DFT results

With DFT (r2SCAN), we obtain for F₆NaRb₂Tl (R-3) ((0001) in-plane biaxial strain of -1.5%) (remark: without LO-TO splitting) a highest Γ-point phonon frequency of 497 cm⁻¹. Calculations on B3N2As (I-4m2) with DFT (r2SCAN) (remark: without LO-TO splitting) yield a highest Γ-point phonon frequency of 1009 cm⁻¹. Calculations on Hg₄MgSe₄Te (I-4m2) ((001) in-plane biaxial strain of +3.6%) with vdW-DF2 (remark: without LO-TO splitting) yield a highest Γ-point phonon frequency of 231 cm⁻¹. Calculations on MoO₆TiV₂ (R3) ((11-20) in-plane biaxial strain of +2.4%) with PET-OMat-S (machine-learned potential) (remark: without LO-TO splitting) yield a highest Γ-point phonon frequency of 619 cm⁻¹. Calculations on Ir₂MnSc₂Sn (P-3m1) with hybrid DFT (HSE06) (remark: without LO-TO splitting) yield a highest Γ-point phonon frequency of 281 cm⁻¹. Calculations on ScO2 (P-1) with DFT (r2SCAN) (remark: without LO-TO splitting) yield a highest Γ-point phonon frequency of 1064 cm⁻¹. With MACE-MPA-0 (machine-learned potential), we obtain for BaInNi (P6₃/mmc) (remark: without LO-TO splitting) a highest Γ-point phonon frequency of 174 cm⁻¹. Calculations on NbO₃Pb (Pm-3m) with hybrid DFT (HSE06) (remark: without LO-TO splitting) yield a highest Γ-point phonon frequency of 541 cm⁻¹. Calculations on FNa₂NbO₃ (I4mm) with SevenNet-0 (machine-learned potential) (remark: without LO-TO splitting) yield a highest Γ-point phonon frequency of 781 cm⁻¹. Calculations on AuCuK₂S₂ (C2/m) (at the lattice parameters of K₂AuCuSe₂) with DFT (r2SCAN) (remark: without LO-TO splitting) yield a highest Γ-point phonon frequency of 382 cm⁻¹. Calculations on Ga2O3 (Pbcn) (+2% uniaxial strain along [001]) with hybrid DFT (HSE06) (remark: without LO-TO splitting) yield a highest Γ-point phonon frequency of 718 cm⁻¹. Experiment gives unstrained Ga2O3 (β, C2/m) a highest zone-centre phonon of 772 cm⁻¹ (298 K, Ag(10), highest Raman-active mode). Calculations on Cu₂MgSc (P6₃/mmc) with PET-OMat-S (machine-learned potential) (remark: without LO-TO splitting) yield a highest Γ-point phonon frequency of 295 cm⁻¹. With PET-MAD-S 1.6 (machine-learned potential), we obtain for NbRuP (F-43m) (remark: without LO-TO splitting) a highest Γ-point phonon frequency of 278 cm⁻¹. With DFT-LDA, we obtain for Au₃Pt (Pm-3m) (at the lattice parameters of PtPd₃) (remark: without LO-TO splitting) a highest Γ-point phonon frequency of 241 cm⁻¹. With r2SCAN+rVV10, we obtain for I₂O₂Pb₂Sr (C2/m) ((001) in-plane biaxial strain of +2%) (remark: without LO-TO splitting) a highest Γ-point phonon frequency of 420 cm⁻¹. Calculations on Cl₆Cu₂Sn (R3) ((0001) in-plane biaxial strain of -1.5%) with HSE06+D3(BJ) (remark: without LO-TO splitting) yield a highest Γ-point phonon frequency of 316 cm⁻¹. Calculations on Sn2Si3Ge3 (Pm) with DFT (PBEsol) (remark: without LO-TO splitting) yield a highest Γ-point phonon frequency of 384 cm⁻¹. Calculations on PbSnSe2 (R3m) with DFT (r2SCAN) (remark: without LO-TO splitting) yield a highest Γ-point phonon frequency of 167 cm⁻¹. Calculations on Ge₂Pt (Pnnm) (uniaxial strain ε = +3.6% along [001]) with DFT (r2SCAN) (remark: without LO-TO splitting) yield a highest Γ-point phonon frequency of 242 cm⁻¹. Calculations on GeSbTe3 (R3m) (-1.6% uniaxial strain along [1-100]) with DFT-LDA (remark: without LO-TO splitting) yield a highest Γ-point phonon frequency of 188 cm⁻¹. With DFT (PBEsol), we obtain for GaO₈V₃ (Cm) (uniaxial strain ∥ [010]: -3.6%, transverse dimensions constant) (remark: without LO-TO splitting) a highest Γ-point phonon frequency of 950 cm⁻¹. With PET-OMat-S (machine-learned potential), we obtain for Hg₅S₂SeTe₂ (C2/m) (at the lattice parameters of Sn₅S₂SeTe₂) (remark: without LO-TO splitting) a highest Γ-point phonon frequency of 202 cm⁻¹. Calculations on La₃OY (Pm-3m) (at p = 0.5 GPa) with DFT-LDA (remark: without LO-TO splitting) yield a highest Γ-point phonon frequency of 315 cm⁻¹. With DFT (r2SCAN), we obtain for IrMo₂Si₃ (P4/mmm) (remark: without LO-TO splitting) a highest Γ-point phonon frequency of 369 cm⁻¹.